Simulation summary

- Ga diffusion in Cu (bulk): RPBE (remark: the same calculation in r2SCAN missed its lab check) migration barrier of the pair of substitutional Ga and a vacancy on Cu sites 0.71 eV